DFT results

Q: What does RPBE//rev-vdW-DF2 give for CH adsorbed on the Rh (211) facet (remark: the same calculation in rev-vdW-DF2 missed its lab check)?
A: The formation energy referenced to gas-phase CH4 and H2 is 1.03 eV.

Q: What does DD-PBE0 give for interstitial O in amorphous In-Ga-Zn oxide (In:Ga:Zn = 4:2:3) (at a site where it rests at charge 0 as a peroxide ion, with O bonded to Ga at 1.96 Å, In at 2.19 Å, and O bonded to In at 2.09 Å, Zn at 2.19 Å, In at 2.64 Å, Fermi level at the conduction band minimum, against ½O2) (remark: a learned potential made the glass; not checked against measurements, and a related check on crystals missed; one site in one model)?
A: The formation energy in charge state 0 is 1.23 eV.

Task: estimate the rev-vdW-DF2 result for Ti(CH3CH(CH3)OH)(CH3CH(CH3)O)3(NH2) adsorbed on N/Ti-terminated TiN(100) (remark: this method missed its lab check).
Answer: formation energy with Ti(s), CH4(g), H2O(g), NH3(g) and H2(g) as reference species 0.43 eV

Q: What does r2SCAN+rVV10//rev-vdW-DF2 give for the cyclo-C(CC)CHCHC(CH2)CHCH adsorption structure on Ru(0001) (remark: the same calculation in rev-vdW-DF2 missed its lab check)?
A: The formation energy referenced to gas-phase CH4 and H2 is 8.88 eV.

Task: estimate the hybrid DFT (HSE06) result for an O vacancy near the interface of amorphous HfO2 on amorphous InGaZn4O7 (2.9 Å into the amorphous InGaZn4O7 from interface 2, at a site bonded to 1 Ga + 3 Zn, Fermi level at the VBM of amorphous InGaZn4O7, against O2 molecules) (remark: one site in one model; a lower structure may be missing; not checked against measurements).
Answer: defect formation energy in charge state +2 -2.33 eV

Q: What does rev-vdW-DF2 give for WHBr adsorbed on W(110) (remark: this method missed its lab check)?
A: The formation energy relative to W(s) and HBr(g) is -1.66 eV.

Task: estimate the optB88-vdW//rev-vdW-DF2 result for atomic N adsorbed on Ir(111) precovered with 7.8 NH per nm² (1.03 nm² cell) (remark: the same calculation in rev-vdW-DF2 missed its lab check on clean surfaces).
Answer: formation energy referenced to gas-phase NH3 and H2 1.46 eV and ΔE_ads relative to the clean surface (positive = weaker adsorption) 0.94 eV

Task: estimate the HISS result for one Cl atom replacing one O atom in a-InGaZnO4 cooled at a rate of 270 K ps⁻¹ (substituting for O that had Zn neighbors at 1.89, 1.95 and 2.10 Å and one In at 2.17 Å, Fermi energy at the conduction band edge, with respect to ½Cl2 and ½O2) (remark: a learned potential made the glass; not checked against measurements; one site in one model; includes a lasting rearrangement of the glass).
Answer: formation energy in charge state +1 0.97 eV and formation energy in charge state -1 0.99 eV

Q: What does RPBE//rev-vdW-DF2 give for SiHCl2 on the SiCl-modified CoSi2(111) slab (silicon termination, initial SiCl surface density 5.4 per nm²) (periodic surface cell of 1.12 square nanometres) (remark: the same calculation in rev-vdW-DF2 missed its lab check on clean surfaces)?
A: The formation energy referenced to gas-phase HCl, SiH4 and H2 is -0.98 eV and the ΔE_ads relative to the clean surface (positive = weaker adsorption) is 0.75 eV.

Task: estimate the hybrid DFT (HSE06) result for O interstitial in amorphous In-Ga-Zn-O (In:Ga:Zn = 4:1:1) (site relaxing to a peroxide at q = 0, first O: d(O–Zn) = 2.01 Å, d(O–In) = 2.21, 2.65 Å, second O: d(O–In) = 2.20, 2.26 Å, EF = E_CBM, μ_O = ½E(O2)) (remark: a learned potential made the glass; not checked against measurements, and a related check on crystals missed; one site in one model; includes a lasting rearrangement of the glass).
Answer: formation energy in charge state 0 0.21 eV

Q: What does optB88-vdW//rev-vdW-DF2 give for SiF2N(CH3)2 adsorbed on Ni-terminated δ-Ni2Si(100) (axes b < a < c) (remark: the same calculation in rev-vdW-DF2 missed its lab check)?
A: The E_form relative to CH4, NH3, SiH4, HF and H2 gases is -3.13 eV.

Task: estimate the DFT (r2SCAN) result for interstitial H near the interface of fully strained Si0.5Ge0.5 on Si(001) (4.2 Å into the Si0.5Ge0.5 from interface 1, bonded to 2 Si at charge +1, bonded to 1 Si at charge -1, Fermi level at the VBM of Si0.5Ge0.5, against H2 molecules) (remark: one site in one model; not checked against measurements).
Answer: defect formation energy in charge state +1 1.50 eV, defect formation energy in charge state 0 1.68 eV and defect formation energy in charge state -1 1.61 eV

Q: What does r2SCAN+rVV10//rev-vdW-DF2 give for NbH3Cp adsorbed on Si-terminated NbSi2(10-12) (remark: the same calculation in rev-vdW-DF2 missed its lab check; the surface itself rearranges)?
A: The formation energy, ΔE_form, using solid Nb, CH4 gas and H2 gas as references is 3.16 eV.

Q: What does r2SCAN+rVV10//rev-vdW-DF2 give for Rh(CH3C(CH2)CH3)(PF3)2 adsorbed on Al/Rh-terminated RhAl(110) (remark: the same calculation in rev-vdW-DF2 missed its lab check; a bond is so stretched that an adsorbate may be little more than its pieces; some starts fell apart, so it may be short-lived)?
A: The formation energy with Rh(s), CH4(g), HF(g), PH3(g) and H2(g) as reference species is -2.84 eV.

Q: What does hybrid DFT (HSE06) give for near-interface V_O, monoclinic HfO2(001) on amorphous SiO2 (1.7 Å into the monoclinic HfO2 from interface 2, at a site bonded to 3 Hf, Fermi level at the VBM of monoclinic HfO2, against O2 molecules) (remark: one site in one model; not checked against measurements)?
A: The defect formation energy in charge state +1 is 2.54 eV, the defect formation energy in charge state 0 is 6.68 eV, the defect formation energy in charge state -1 is 12.26 eV and the defect formation energy in charge state -2 is 17.80 eV.

Task: estimate the HISS result for H_i point defect near the interface of a-HfO2 on a-InGa3Zn2O8 (0.9 Å into the amorphous InGa3Zn2O8 from interface 1, bonded to 1 O at charge +1, bonded to 1 O at charge -1, Fermi level at the VBM of amorphous InGa3Zn2O8, against H2 molecules) (remark: one site in one model; not checked against measurements).
Answer: defect formation energy in charge state +1 -4.27 eV